Computed values

Compound	Symmetry	System	Method	Calculated Kane energy at the minimum direct band gap [eV]
tetragonal BaZnBr4	I4_1/a	gap: HSE06, wavelength: 589, thickness: 500	r²SCAN	3.27
cubic double perovskite strontium aluminum niobate	-	gap: HSE06, wavelength: 589, thickness: 500	r²SCAN	0.00
rhombohedral yttrium orthoaluminate	R-3c	gap: HSE06, wavelength: 589, thickness: 500	r²SCAN	0.03